{"compound": "uncovered Ru(0001) vs. AlN(0001) with fractional coverages of 0.75 for NH2 and 0.25 for NH3 on the outermost Al sites", "system": "initial uptake of bis(ethylcyclopentadienyl)ruthenium after the inhibitor butylphosphonic acid (100 Pa; a layer with a one-molecule gap in each cell wherever it stays), at 10 Pa precursor", "method": "transition-state theory on r2SCAN+rVV10 (no better than guessing on published processes)", "remark": "this method missed its lab check on sticking probabilities; first steps on ideal surfaces, not a film's selectivity; this approach missed its lab check on selectivity; uptake on AlN may be too low; uptake on Ru(0001) is rough", "log10 of the uptake rate on Ru(0001) over that on AlN (150 °C)": 16.9, "log10 of the uptake rate on Ru(0001) over that on AlN (250 °C)": 13.5}